Simulation summary

Crystal & Space group & Case & Method & Remark & Result \\
\hline
Fe$_7$Co$_6$Ni & P2/m & neutral cobalt-on-iron antisite ($\mathrm{Co_{Fe}}$) (site 2 of 4), 28 atoms per supercell & DFT-PBE & - & density of states within about 0.4 eV of the Fermi level 0.815 states/eV per atom; spin polarisation near the Fermi level -61.48 %; net spin moment of the cell 60.44 μB; largest spin moment on one atom 2.824 μB \\
Sn$_4$CuAu$_3$ & P$\bar{3}$m1 & - & DFT-PBEsol & - & density of states within about 0.4 eV of the Fermi level 0.367 states/eV per atom \\
PtTe & R$\bar{3}$m & (0001) biaxial strain, ε$_∥$ = +1% & optB88-vdW & - & density of states within about 0.4 eV of the Fermi level 0.488 states/eV per atom \\
CsKNO$_8$Br & F222 & - & vdW-DF & doubtful: the average over energy may be far from the value at the Fermi level itself, and can even change the other way & density of states within about 0.4 eV of the Fermi level 0.631 states/eV per atom \\
face-centered cubic iridium & - & neutral interstitial iridium ($\mathrm{Ir_{i}}$), 27 atoms per supercell & DFT-PBEsol & - & density of states within about 0.4 eV of the Fermi level 0.911 states/eV per atom \\
V2SnGeH2 & Pmm2 & - & MS2 & - & density of states within about 0.4 eV of the Fermi level 0.514 states/eV per atom \\
Ru2Ni & P-3m1 & Co substituting for Ru, 25% Co & DFT-PBE & - & density of states within about 0.4 eV of the Fermi level 1.399 states/eV per atom; spin polarisation near the Fermi level -11.31 %; net spin moment of the cell 2.027 μB; largest spin moment on one atom 1.614 μB \\
Co3NiSi8 & Pm-3m & Al substituting for Si, 1 in 16 & revPBE & - & density of states within about 0.4 eV of the Fermi level 0.310 states/eV per atom \\
WMo3C4 & P63/mmc & Cl substituting for C (next to 6 Mo), 1 in 16 & DFT-PBEsol & - & density of states within about 0.4 eV of the Fermi level 0.301 states/eV per atom \\
TaWO$_4$ & Cmmm & bromine substituting for oxygen ($\mathrm{Br_{O}}$) (next to 2 Ta and 1 W), 3.12% Br doping & r²SCAN+rVV10 & doubtful: the cell isn't fully relaxed & density of states within about 0.4 eV of the Fermi level 0.402 states/eV per atom \\
theta-Al2Cu & I4/mcm & Zn substituting for Al, 1 in 16 & DFT-PBE & - & density of states within about 0.4 eV of the Fermi level 0.359 states/eV per atom \\
half-Heusler MnCoSb & - & nickel substituting for cobalt ($\mathrm{Ni_{Co}}$), 1-in-8 replacement & DFT-PBEsol & - & density of states within about 0.4 eV of the Fermi level 0.601 states/eV per atom; net spin moment of the cell 25.28 μB; largest spin moment on one atom 3.479 μB \\
iridium oxide (IrO$_2$) & P4$_2$/mnm & - & LAK & - & density of states within about 0.4 eV of the Fermi level 0.480 states/eV per atom \\
IrCo2 & P-3m1 & Ni substituting for Ir, under -0.8% of biaxial strain in the (0001) plane, 12.5% Ni & DFT (LDA) & - & density of states within about 0.4 eV of the Fermi level 1.163 states/eV per atom; spin polarisation near the Fermi level -14.69 %; net spin moment of the cell 25.39 μB; largest spin moment on one atom 1.596 μB \\
Ir$_2$PdNiSi$_4$ & Pm & - & DFT-PBE & - & density of states within about 0.4 eV of the Fermi level 0.271 states/eV per atom \\
LaAu$_3$SiAl & P2/m & - & DFT-PBE & - & density of states within about 0.4 eV of the Fermi level 0.376 states/eV per atom \\